Simulation summary

Crystal	Symmetry	System	Functional	Remark	Result	observed
hexagonal WO3	P6/mmm, no. 191	+2% equibiaxial strain in (11-20), other strain components zero	DFT-PBEsol	-	average electron effective mass 0.25 m_0	unstrained WO3 (P21/c): electron mass = 0.9 m_e (298 K, approximate value)
Cu4Ge2TeSSe4	Cm, no. 8	under biaxial strain of -2% in the (010) plane	EV93	-	calculated E_gap 0.26 eV	-
Hf6VCrMn8	I4/mmm, no. 139	-	DFT-PBEsol	doubtful	formation energy -0.09 eV atom⁻¹	-
MnFe8Pt2Pd	Amm2, no. 38	+2.25% shear deformation between [001] and [010]	r2SCAN+rVV10	not the ground state; doubtful: the cells may differ in a second way, such as a distortion that only some of them made, so their differences needn't come from the stated change	DOS near EF (about ±0.4 eV) 0.636 states/eV per atom	-
C14H16Cu2N8S4	P-1	at 1.5 GPa	rVV10	-	maximum atom-resolved spin moment 0.449 μB	-
IrCu5Al	R3m, no. 160	-	EV93	doubtful	DOS near EF (about ±0.2 eV) 0.448 states/eV per atom	-
Y6ScInN8	P2/m, no. 10	-	DFT-HSE06	-	calculated minimum vertical band gap 1.472 eV; median optical transition energy E_med 6.785 eV	-
Cu2HgTiS4	I-42m, no. 121	[100] axis strained uniaxially by +0.75%	SevenNet-l3i5 (machine-learned potential)	-	volume 20.7 Å³/atom	-
BaSrPb2Se4	P2/m	-	DFT-r2SCAN	-	volume 31.7 Å³/atom	-
Ag2Al	Immm, no. 71	-	DFT-r2SCAN	-	volume 16.4 Å³/atom	-
Mo3Co2NiSi3	P3m1, no. 156	[1-100] axis strained uniaxially by -2%	HISS	-	calculated E_gap 0.00 eV	-
AgSn2Bi	P21/m	-	PET-OMat-S (machine-learned potential)	-	formation energy 0.05 eV atom⁻¹	-